formula	system	theory	remark	result
α-cristobalite SiO₂(101) surface with 4.9 single silanol groups per nm²	C atom (in C7H9O3Ru; bonded to H, O and 2 C; one of 2 alike) of the adsorbed product of the step O-Ru(EtCp)* + O3 → O-Ru(EtCpO3)* (earlier: Ru(EtCp)(dmpd) binds at O-H and loses dmpd as Hdmpd; dmpd = 2,4-dimethylpentadienyl), coverage 0.61 × 10¹⁴ cm⁻²	HSE06 ΔSCF on r2SCAN+rVV10 geometries	not checked against measurements; the product may have lower forms	core-level C 1s binding-energy shift (relative to C bonded to H, 2 C and Ru in gaseous Ru(EtCp)(dmpd), C-C 1.43 Å, C-Ru 2.22 Å) 2.22 eV
bare (1̄11) surface of monoclinic HfO₂	C atom (bonded to 2 H, O and C; one of 4 alike) of intact adsorbed Si(OEt)4, coverage 0.76 × 10¹⁴ cm⁻²	r2SCAN ΔSCF on r2SCAN+rVV10 geometries	not checked against measurements	core-level C 1s binding-energy shift relative to C bonded to 2 H, O and C in gaseous Si(OEt)4 -0.16 eV; initial-state part of the C 1s shift (relative to C bonded to 2 H, O and C in gaseous Si(OEt)4) 1.03 eV; final-state (screening) part of the C 1s shift (relative to C bonded to 2 H, O and C in gaseous Si(OEt)4) -1.19 eV